Simulation summary

Task: estimate the DFT (PBEsol) result for N2 O1 Zr2 (space group I4/mmm, tetragonal).
Answer: formation energy -2.19 eV/atom

Task: estimate the r2SCAN meta-GGA result for YScGa2N4 (space group P4mm).
Answer: formation energy -1.03 eV/atom

Q: What does DFT-LDA give for Ga1 I4 Mo1 O1 (space group C2, monoclinic) (remark: doubtful: it includes the strain energy of another functional's geometry)?
A: The formation energy is -0.90 eV/atom.

Q: What does DFT (PBEsol) give for La1 Sc1 Se2 (space group R$\bar{3}$m, rhombohedral)?
A: The formation energy is -1.84 eV/atom.

Task: estimate the r2SCAN meta-GGA result for F6 Pb1 Ti1 (space group Fm$\bar{3}$m, cubic).
Answer: formation energy -3.27 eV/atom

Q: What does DFT (PBEsol) give for Cr3Si-type Nb$_{3}$Pt?
A: The formation energy is -0.42 eV/atom.

Task: estimate the N12 result for MgYAlPb2 (space group P3m1).
Answer: formation energy 0.04 eV/atom

Task: estimate the TM result for Ga1 Ge1 Zn2 (space group R3m, rhombohedral) (remark: doubtful: it includes the strain energy of another functional's geometry).
Answer: formation energy 0.18 eV/atom

Q: What does TM give for PtNi2Ga (space group P4/mmm)?
A: The formation energy is -0.42 eV/atom.

Task: estimate the DFT-LDA result for Nb2WVC4 (space group P3m1).
Answer: formation energy -0.17 eV/atom

Task: estimate the DFT (PBEsol) result for Al6 Ge2 Pt1 (space group P$\bar{6}$2m, hexagonal).
Answer: formation energy -0.29 eV/atom

Q: What does r2SCAN meta-GGA give for Sb1 Te1 Zn2 (space group P$\bar{6}$m2, hexagonal)?
A: The formation energy is 0.00 eV/atom.

Task: estimate the r2SCAN meta-GGA result for Cr2MoIr6Zn3 (space group Cmmm).
Answer: formation energy -0.22 eV/atom

Q: What does MACE-MPA-0+D3(BJ) (machine-learned potential) give for ordered GaAlTe$_{2.5}$S$_{0.5}$ (space group Cm, monoclinic) (remark: doubtful: this method may have relaxed the cell to another structure than the given one)?
A: The formation energy is -0.42 eV/atom.

Q: What does PET-MAD-S 1.6 (machine-learned potential) give for Cd2Ge2As3P (space group C2)?
A: The formation energy is -0.15 eV/atom.

Q: What does DFT-LDA give for I6 Li2 Te1 (space group P$\bar{3}$1m, trigonal)?
A: The formation energy is -0.98 eV/atom.

Q: What does PET-OMAD-S (machine-learned potential) give for ordered Cs$_{0.5}$K$_{0.5}$GaS$_{2}$ (space group I422, tetragonal)?
A: The formation energy is -1.01 eV/atom.

Task: estimate the vdW-DF result for Sr3Ca3GeO8 (space group C2/m) (remark: doubtful: it includes the strain energy of another functional's geometry).
Answer: formation energy -2.92 eV/atom

Task: estimate the r2SCAN+rVV10 result for Ag3 I4 Li1 (space group I$\bar{4}$2m, tetragonal).
Answer: formation energy -0.73 eV/atom

Task: estimate the HSE06 hybrid DFT result for Ba1 O6 Pd1 Sb1 (space group P312, trigonal).
Answer: formation energy -1.23 eV/atom

Q: What does r2SCAN meta-GGA give for LiAg3TiSeS3 (space group R3m)?
A: The formation energy is -0.79 eV/atom.

Q: What does RPA@PBEsol give for Al6 Fe1 Mn3 Ni2 (space group Cmmm, orthorhombic) (remark: doubtful: it includes the strain energy of another functional's geometry)?
A: The formation energy is -0.37 eV/atom.

Task: estimate the DFT-LDA result for Ag2GeS3 (space group Cmc21) (remark: doubtful: it includes the strain energy of another functional's geometry).
Answer: formation energy -0.26 eV/atom
In experiments on it, the formation enthalpy is -198 kJ/mol (298 K, EMF).

Q: What does r2SCAN meta-GGA give for MgCdS2 (space group P3m1)?
A: The formation energy is -1.22 eV/atom.

Q: What does r2SCAN+rVV10 give for Ta3MnS8 (space group R-3m)?
A: The formation energy is -1.17 eV/atom.

Q: What does r2SCAN meta-GGA give for Co1 Si1 Sn1 (space group P2$_{1}$/m, monoclinic)?
A: The formation energy is -0.05 eV/atom.

Q: What does SCAN+rVV10 give for Cs2MnCl5Br (space group I4mm) (remark: doubtful: it includes the strain energy of another functional's geometry)?
A: The formation energy is -1.78 eV/atom.

Q: What does r2SCAN meta-GGA give for F6 In1 Sb1 (space group R$\bar{3}$, rhombohedral)?
A: The formation energy is -2.55 eV/atom.

Task: estimate the DFT (PBEsol) result for silver gallium oxide (space group I$\bar{4}$2d, tetragonal).
Answer: formation energy -1.17 eV/atom

Task: estimate the BEEF-vdW result for Ir1 Sb1 Te1 (space group Pca2$_{1}$, orthorhombic).
Answer: formation energy -0.36 eV/atom

Task: estimate the AM05 result for strontium sulfate (space group I4$_{1}$/amd, tetragonal) (remark: doubtful: it includes the strain energy of another functional's geometry).
Answer: formation energy -2.14 eV/atom
In experiments on SrSO4 (celestite, Pnma), the formation enthalpy is -345.3 kcal/mol (298 K).

Q: What does rMS-RPBEl give for Al3 As2 P1 (space group Imm2, orthorhombic)?
A: The formation energy is -0.57 eV/atom.